{"formula": "Ga5P2AsSb2(100)", "sg": "Imm2", "case": "8.1 Å film", "xc": "HISS", "ionization potential [eV]": 5.3}